DFT results

| compound | system | method | remark | log10 of the desorption rate constant in s⁻¹ (200 °C) | log10 of the desorption rate constant in s⁻¹ (300 °C) | log10 of the desorption rate constant in s⁻¹ (400 °C) |
|---|---|---|---|---|---|---|
| cyclo[CH(CH<sub>2</sub>CH<sub>3</sub>)CH<sub>2</sub>CH<sub>2</sub>CH<sub>2</sub>CH<sub>2</sub>](ads) on NiAl(100), Al-terminated | - | detailed balance with unit sticking on rev-vdW-DF2 | this method missed its lab check on binding energies | 10.9 | 11.8 | 12.4 |
| AlCl adsorbate on Rh(100) | - | detailed balance with unit sticking on RPBE//rev-vdW-DF2 | the same calculation in rev-vdW-DF2 missed its lab check on binding energies | -18.6 | -12.6 | -8.5 |
| Al(CH3CH(CH2)CH3)2(CH3O) adsorbed on Al-terminated D023-ZrAl3(110) | - | detailed balance with unit sticking on rev-vdW-DF2 | this method missed its lab check on binding energies; some starts fell apart, so it may be short-lived | -3.3 | 0.7 | 3.5 |
| Al(dmap)Cl2 adsorbed on Al/Cu-terminated η2-CuAl(001) (axes b < c < a) | dmap: 1-dimethylamino-2-propoxide | detailed balance with unit sticking on rev-vdW-DF2 | this method missed its lab check on binding energies | -2.1 | 1.4 | 3.9 |